Computed values

We ran PET-MAD-S 1.6 (machine-learned potential) on Ga2PAs (P3m1) and found that its VRH shear modulus G is 44.73 GPa, its polycrystalline Young's modulus (Hill) is 110.8 GPa, its second-order elastic constant C11 is 135.8 GPa, its second-order elastic constant C12 is 45.38 GPa, its second-order elastic constant C13 is 28.62 GPa and its second-order elastic constant C33 is 159.0 GPa.

We ran PBE on Ge3Bi2Se3Te3 (C2/m) and found that its ⟨dNN⟩ (Bi site, 6-fold coordination) is 3.044 Å.

When rock salt TiC is calculated with PBEsol, the formation enthalpy is -0.91 eV per atom. Experimentally, it has a formation enthalpy of -183.7 kJ/mol (298 K, composition close to stoichiometric).

When K4CrPtF12 (R-3m) (under biaxial strain of +1% in the (0001) plane) is calculated with r2SCAN, the volume is 15.5 Å^3/atom.

When Si2GeN4 (P2_1/m) (sheared by +2.4% between the [100] and [010] axes) is calculated with HSE06@PBE, the calculated bandgap energy is 4.96 eV.

When Ce3ZrO8 (C2/m) is calculated with r2SCAN, the volume is 12.8 Å^3/atom.

We ran HSE06@PBE on Sr2ZnS3 (Pnma) and found that its calculated bandgap energy is 3.49 eV.

We ran LAK on Ga4AlAs5 (R3m) and found that its CBM effective mass is 0.07 m₀.